We ran r2SCAN on Ho4GaSbS9 (Aea2) and found that its electron effective mass m* is 3.10 m_e.
When AuCa₂O₂Cl (R-3m) is calculated with r2SCAN, the energy separation ΔE to the next valence band is 0.03 eV.
When CoBF₅ (C2/c) is calculated with r2SCAN+U, the B0 is 24 GPa.
We ran r2SCAN on Ga₂PdCa (Cmcm) and found that its C44 is 25.9 GPa, its C55 is 58.6 GPa and its C66 is 21.6 GPa.
We ran r2SCAN+U on SrZnCo2F8 (P2/m) and found that its n-type DOS effective mass is 13 m_e, its effective conduction band density of states (300 K) is 1.2e+21 cm^-3, its E(next same-spin CB) − E(lowest CB) is 0.00 eV, its valence-band hole effective mass is 37 m_e, its hole DOS mass mdh is 16 m_e and its hole effective density of states (Nv) at 300 K is 1.6e+21 cm^-3.
When Y2RhPt3Si4 (P-4m2) is calculated with r2SCAN, the N(EF) with SOC is 0.40 per eV per atom and the cohesive energy with SOC is 5.93 eV per atom.
When CoRh6Ga5 (Immm) is calculated with r2SCAN, the plasma energy ħω_p is 3.70 eV, the Fermi velocity vF (rms) is 6.19 ×10⁵ m/s, the λ × ρ0 is 24.8 ×10⁻¹⁶ Ω m², the minimum plasma frequency is 3.55 eV, the maximum Drude plasma frequency is 3.96 eV and the resistivity–mean free path product along the best axis is 21.7 ×10⁻¹⁶ Ω m².
When Y₃Sb₂S (P-3m1) is calculated with r2SCAN+rVV10 (remark: metallic, and in good metals electrons carry most of the heat), the charge-carrier thermal conductivity LσT at 300 K calculated with r²SCAN is 18 W/mK, the bulk/shear modulus ratio is 1.59, the longitudinal sound velocity is 4.91 km s⁻¹, the vt is 2.87 km s⁻¹, the average sound velocity is 3.18 km s⁻¹, the Debye temperature θD is 318 K and the κL,min is 0.67 W/mK.
When Y3Mg (Immm) is calculated with r2SCAN, the formation energy is -0.02 eV per atom.
When SrBa₃N₂F₂ (Cm) is calculated with r2SCAN, the C46 is -4.4 GPa.
We ran r2SCAN on Ga₂Pd₂ScLa (P-3m1) and found that its C11 is 172 GPa, its C12 is 97.8 GPa, its C13 is 59.0 GPa, its C33 is 109 GPa, its C44 is 5.2 GPa and its C14 is 3.1 GPa.
When CuIr₃Y₂ (R-3m) is calculated with r2SCAN, the CIE L* is 79, the CIELAB a* (+ red, − green) is 2, the CIELAB b* (+ yellow, − blue) is -4 and the CIE 1976 a,b chroma is 5.